First-principles data

Ge(111) surface with each topmost Ge atom bonded to one H atom, etch step (*Ge)SiCl3 → *GeCl + SiCl2(g) (SiCl2 leaving), 1.25 nm² cell | RPBE//r2SCAN+rVV10 (remark: r2SCAN+rVV10 missed its lab check on desorption) | ΔE$_{rxn}$ (to separated products): 1.34 eV